| crystal | space group | method | remark | result |
|---|---|---|---|---|
| Ga4PAs2Sb | P-4m2 | DFT (LDA) | doubtful: the gap is so narrow that the bands may be crossed or inverted | theoretical bandgap energy 0.12 eV |
| HfZr2SiO8 | I-42m | DFT (r2SCAN) | - | minimum optical phonon frequency ω_min at the Γ point (imaginary modes negative) 129.9 cm-1; direction-averaged optical dielectric constant 4.526; n∞ (orientational average) 2.127; birefringence (ne − no) -0.076 |
| Ti8Fe2ZnCd | I4/mmm | PET-OMat-S (machine-learned potential) | - | minimum optical phonon frequency ω_min at the Γ point (imaginary modes negative) 100.6 cm-1 |
| LaFeSi3 | I4mm | PET-OMat-S (machine-learned potential) | - | ΔEf -0.58 eV per atom |